1. spinel dilithium molybdate: HSE06 hybrid DFT average electron effective mass 2.23 m0
2. ScSeCl in Pmmn: rev-vdW-DF2 (remark: doubtful) average electron effective mass 1.68 m0
3. tetragonal K₃Na₂AuO₂Te in P4̄m2, (001)-plane biaxial strain: +1%: DFT-LDA average electron effective mass 1.05 m0
4. rhombohedral beryllium mercury zinc selenide (Be₂HgZn₂Se₅) in R3m: r2SCAN meta-GGA average electron effective mass 0.16 m0
5. triclinic SrCdGe₂As₄ in P1: HSE06 hybrid DFT average electron effective mass 0.12 m0
6. rhombohedral gallium vanadium oxide (Ga₃VO₇) in R3m: HSE06 hybrid DFT (remark: doubtful) average electron effective mass 4.98 m0
7. In3Y4BN8 in P3m1: r2SCAN meta-GGA average electron effective mass 0.12 m0
8. Mg4ZnSeTe4 in R3m: r2SCAN meta-GGA average electron effective mass 0.17 m0
9. CFN in Imm2: HSE03 average electron effective mass 0.77 m0
10. rhombohedral barium vanadium chloride (BaVCl₆) in R3̄: r2SCAN meta-GGA average electron effective mass 1.76 m0
11. cubic Ag₂HfSO₆ in Fm3̄m, P = 5 GPa: HLE17 average electron effective mass 0.53 m0
12. orthorhombic barium palladium sulfide (BaPdS₂) in Cmcm, (001)-plane biaxial strain: -3%: optB88-vdW (remark: doubtful) average electron effective mass 0.54 m0